Calculated properties

formula	case	theory	remark	result
GaN (10$\bar{1}$0) surface, otherwise clean	reaction NH3(g) + Cl* → NH2* + HCl(g) (exchange with a surface group; the molecule's H atom bonds to the surface group's Cl atom, and the rest of the molecule stays on the surface) at a surface Ga atom, a neighbouring N bears H, 1.32 nm² cell	r2SCAN+rVV10	-	Bader charge of the reacting Ga atom at the transition state 1.63 e; Bader charge of the reacting Cl atom at the transition state -0.38 e; Bader charge of the reacting N atom at the transition state -1.25 e; Bader charge of the reacting H atom at the transition state 0.35 e
GaSb(110) clean surface	reaction Sb(CH3)3(g) → Sb(CH3)2* + CH3* (dissociative adsorption; Sb(CH3)2 goes to the Sb atom and CH3 to the Ga atom) at two bonded surface atoms (bare Ga and bare Sb), 1.58 nm² cell	r2SCAN+rVV10	-	Bader charge of the reacting Ga atom at the transition state 0.48 e; Bader charge of the reacting C atom at the transition state -0.42 e
bare GaP(110) surface	etch step (*P)2(*PH)GaF → the surface without it + GaF(g) (GaF leaving; once the site has reacted with 1 HF), 1.25 nm² cell	r2SCAN+rVV10	a structure isn't fully relaxed; it's only for a move to another site; its electronic state is in doubt; the saddle may be that of another motion	Bader charge of the reacting Ga atom at the transition state 0.99 e